Simulation summary

rhombohedral BiFeO3 [R3c], Nb substituting for Bi, 1 in 8
functional: r²SCAN+rVV10
remark: doubtful: it includes the strain energy of another functional's geometry
energy of substitution: -2.3 eV

ZrCuGe [Pnma, no. 62], substitutional hafnium on the zirconium site, 1/8 substitution
functional: MACE-MPA-0 (machine-learned potential)
energy of substitution: 0.3 eV

C40 chromium disilicide, substitutional magnesium on the silicon site, 1/18 substitution
functional: PBEsol
remark: doubtful
energy of substitution: 1.8 eV

MAX-phase Ti2AlN, substitutional phosphorus on the nitrogen site, 1/8 substitution
functional: r2SCAN
energy of substitution: 3.6 eV

TaWMoP3 [R3], Cr substituting for W, 1 in 4
functional: r2SCAN
energy of substitution: 0.5 eV

Cu4ZnSn [F-43m, no. 216], substitutional cadmium on the tin site, 1/4 substitution
functional: SevenNet-l3i5 (machine-learned potential)
energy of substitution: -0.1 eV

Ba3Mg4Zn4 [I-42m, no. 121], substitutional potassium on the barium site, 1/9 substitution
functional: r²SCAN+SOC
remark: doubtful: it includes the strain energy of another functional's geometry
energy of substitution: 0.9 eV

silica [P6322, no. 182], substitutional copper on the silicon site, 1/12 substitution
functional: PBEsol
energy of substitution: 10.6 eV

o-hafnium oxide [Pca21, no. 29], substitutional calcium on the hafnium site, 1/8 substitution
functional: HSE06
remark: doubtful
energy of substitution: 7.2 eV

HfIrRhSn [I-4m2, no. 119], substitutional zirconium on the hafnium site, 1/8 substitution
functional: HSE06
energy of substitution: 0.0 eV

In2AlP3 [C2221, no. 20], substitutional tin on the indium site (site 1 of 2), 1/8 substitution
functional: r2SCAN
remark: doubtful
energy of substitution: 1.4 eV

Nb2Cr3Fe [R-3m, no. 166], substitutional tantalum on the niobium site, 1/8 substitution
functional: HSE06
remark: doubtful: it includes the strain energy of another functional's geometry
energy of substitution: -0.2 eV

CaAu6Zn6 [C2/m, no. 12], substitutional gallium on the zinc site (site 2 of 2), 1/12 substitution
functional: SOGGA
remark: doubtful: it includes the strain energy of another functional's geometry
energy of substitution: 0.1 eV

Zr3O [R-3c, no. 167], substitutional sulfur on the oxygen site, 1/8 substitution
functional: r2SCAN
energy of substitution: 3.2 eV

stannite CZTS, substitutional iron on the zinc site, 1/4 substitution
functional: SevenNet-l3i5 (machine-learned potential)
energy of substitution: 0.9 eV

Zr5Sn3Si [P63/mcm, no. 193], substitutional aluminum on the silicon site, 1/4 substitution
functional: HSE06
energy of substitution: 1.0 eV